compound, symmetry, theory, magnetic moment [Bohr magnetons per atom]
SrFe2HfO6, R3, optB88-vdW, 0.0